First-principles data

Compound & Space group & Case & Method & Result \\
\hline
BaCu2P2 & I4/mmm, no. 139 & - & optB88-vdW & near-Fermi-level density of states (DOS, window half-width ≈ 0.2 eV) 0.519 states/eV per atom \\
CdO6PtSn2 & Cmmm, no. 65 & +1.5% strain along [001], no Poisson relaxation & r²SCAN+SOC & near-Fermi-level density of states (DOS, window half-width ≈ 0.2 eV) 0.070 states/eV per atom \\
PtWZr6 & I4/mmm, no. 139 & under 3 GPa pressure & optPBE-vdW & near-Fermi-level density of states (DOS, window half-width ≈ 0.2 eV) 1.126 states/eV per atom \\
AlAs2In3Sb2 & R3m, no. 160 & - & DFT-LDA & near-Fermi-level density of states (DOS, window half-width ≈ 0.2 eV) 0.039 states/eV per atom \\
C5Si4Ta & P3m1, no. 156 & - & DFT-LDA & near-Fermi-level density of states (DOS, window half-width ≈ 0.2 eV) 0.291 states/eV per atom \\
Ti2MoPd3Ge3 & Amm2 & - & HSE03 & near-Fermi-level density of states (DOS, window half-width ≈ 0.2 eV) 0.560 states/eV per atom \\
Cu5Ta & Cmmm, no. 65 & - & DFT (PBEsol) & near-Fermi-level density of states (DOS, window half-width ≈ 0.2 eV) 0.623 states/eV per atom; polycrystalline shear modulus in the Voigt-Reuss-Hill approximation 50.41 GPa; VRH Young's modulus 138.1 GPa; Voigt-Reuss-Hill Poisson ratio ν_VRH 0.370; polycrystalline longitudinal elastic wave velocity v_l 4.713 km/s; transverse wave speed c_T in a polycrystalline solid 2.142 km/s \\
AlNiPSe & R3m, no. 160 & - & TPSS & near-Fermi-level density of states (DOS, window half-width ≈ 0.2 eV) 0.826 states/eV per atom; mean carrier speed at the Fermi energy 3.845 10⁵ m/s \\